## a single Ir adatom at a B step (with a triangular microfacet) of Os(0001)
r2SCAN+rVV10 results
energy change on moving from the terrace to the foot of the step: -0.741 eV

## single adatom of Bi at a step of type A (square microfacet) on Rh(111)
RPBE results
energy change on moving from the terrace to the foot of the step: -0.757 eV

## single Al adatom at a B-type step on Al(111) with Co in every other edge site
r2SCAN+rVV10 results
remark: the adatom is metastable, as it's lower once it enters or rearranges the surface; the adatom is partly embedded, or the surface buckles under it; the slab's magnetism may be an artefact; the clean slab's structure differs between functionals; the added element's arrangement is assumed
energy change on moving from the terrace to the foot of the step: -1.177 eV

## single adatom of Bi at a step of type A (square microfacet) on Ru(0001)
RPBE results
energy change on moving from the terrace to the foot of the step: -0.847 eV